With HSE06-D3//r2SCAN+rVV10, we obtain for TiCl4 adsorbed on hydroxylated α-Al2O3(0001) with 15.3 × 10¹⁴ bridging OH per cm² (not dissociated, surface concentration 0.73E14 cm-2) (remark: not checked against measurements) an adsorption energy E_ads (negative = exothermic) of -1.55 eV. With RPBE//rev-vdW-DF2, we obtain for the dissociation step *CCHNC → *CHC + *CN on the (100) facet of CoSi terminated by both Co and Si (remark: not checked against measurements) an energy change of the surface reaction, each species adsorbed on its own of 0.13 eV. Calculations on a titanium dopant on a gallium site (TiGa) in zincblende GaAs (space group #216) (net charge +1 per defect, number density 1 x 10^20/cm^3, scattering by free charge carriers excluded) with r2SCAN + T-matrix and Boltzmann transport (remark: this method missed its lab check on dopants that give free carriers; the defect's scattering is probably a little low) yield a κ_lat(200 K) of 38.9 W/m·K, a κ_lat(400 K) of 21.8 W/m·K and a κ_lat(600 K) of 15.0 W/m·K. Calculations on the reaction SiHCl* → SiH* + Cl* on Si-terminated ZrSi2(021) (axes c < a < b) with rev-vdW-DF2 (remark: not checked against measurements) yield an energy change of the surface reaction, each species adsorbed on its own of -0.80 eV. With rev-vdW-DF2, we obtain for the CH2CH2CCCHCHC adsorbate on Ir(211) a minimum adsorbate–surface C–Ir distance of 1.99 Å and a longest C–C bond in the adsorbed species of 1.53 Å. With rev-vdW-DF2//r2SCAN+rVV10, we obtain for the etch step *Hf + *OH + HF(g) + HF(g) → *Hf-F + HF(g) + H2O(g) (HF turning OH into H2O, with a second HF as the proton's relay) on hydroxylated monoclinic HfO2(-111), with 2.3 terminal OH, 2.3 bridging OH and 2.3 H2O per nm² (1.31 nm² cell) (remark: not checked against measurements; a barrierless path may exist; a better way to the gas may need less; a higher saddle may lie on the way; a lower path may exist; the saddle covers only a later part of the step) a largest cumulative energy rise from any state to a later one on the reaction and desorption pathway of 1.93 eV. With HSE06 on r2SCAN geometries, we obtain for a Zn atom (neighbours O at 1.90, 1.92, 1.95 and 2.12 Å; nearest metal Zn at 2.82 Å; 2.53 Å from the defect) at interstitial H (charge +1; as a hydroxyl; nearest metals Zn at 2.4 Å, Zn at 2.5 Å, In at 2.6 Å, Ga at 2.9 Å and In at 3.0 Å) in a-InGaZnO4 (cooling rate 3 K/ps) (remark: such values missed their lab check; a learned potential made the glass; includes a lasting rearrangement of the glass) a zinc-67 quadrupolar coupling C_Q of 26.8 MHz and a quadrupolar asymmetry of 0.51. With r2SCAN meta-GGA, we obtain for an H atom (neighbours Ga at 1.83 Å (which has 4 O), In at 2.03 Å (4 O), In at 2.43 Å (5 O); nearest O at 2.47 and 2.56 Å) at an O vacancy holding one H (charge 0; as H on metal; the missing O was bonded to 2 In and 1 Ga; nearest metals Ga at 1.9 Å, In at 2.2 Å, In at 2.3 Å, In at 3.4 Å and In at 3.5 Å) in non-crystalline In-Ga oxide of metal composition In:Ga = 2:1 (remark: not checked against measurements; a learned potential made the glass; this form is never the stable one in HSE06) a ¹H isotropic hyperfine coupling constant of 25.4 MHz, a ¹H A-tensor principal value (smallest by absolute value) of 22.8 MHz, a middle eigenvalue of the ¹H hyperfine matrix (ordered by magnitude) of 23.5 MHz and a ¹H HFCC (largest-magnitude principal component) of 30.0 MHz. With CCSD(T)//ωB97X-D3(BJ), we obtain for the gas-phase EI fragmentation ReS2 + e⁻ → [ReS]⁺ + S + 2e⁻ (remark: not checked against measurements; some of this molecule's thresholds have a large triples correction) a thermochemical threshold Eth(0 K) of 13.01 eV. With transition-state theory on rev-vdW-DF2//r2SCAN+rVV10, we obtain for the reaction [C5H7O2]* + Mo(CO)6 → [C5H7O2]Mo(CO)5* + CO at a full inhibitor layer of acetylacetone (enol) (bound by Hacac → C5H7O2* + ½ H2; 2.7 per nm²) on clean tungsten (110) surface (in-plane cell area 1.48 nm², pressure of the gas 10 Pa) (remark: not checked against measurements; with estimated vibrations) a log10[k(250 °C)/s⁻¹] for the adsorbed precursor state reacting of -9.2. With r2SCAN+rVV10, we obtain for the band of the Si-O stretch of O bonded to Hf and Si (the lower in wavenumber of 2 such; one mode per cell) at the reacting site after the step O-H* + O-Hf(NEtMe)3* → (O)2Hf(NEtMe)2* + HNEtMe (earlier: Hf(NEtMe)4 binds at O-H and loses NEtMe as HNEtMe) on OH-terminated amorphous SiO2 (4.1 OH nm⁻²) (cell area 1.5 nm²) (remark: such values missed their lab check in r2SCAN+rVV10; one small patch, and a learned potential made the glass; the product may have lower forms) a ν̃_harm of 970 1/cm and a harmonic wavenumber with deuterium substituted for hydrogen of 970 1/cm. Calculations on O at the Σ9 (114)[1-10] symmetric tilt grain boundary in bcc Mo (interstitial, 1.19 solute atoms per nm²) with r2SCAN meta-GGA yield a smallest distance between an oxygen atom and any molybdenum atom of 2.06 Å, a Bader charge qB of the O impurity of -1.24 e and a normal expansion relative to the clean grain boundary of 0.07 Å.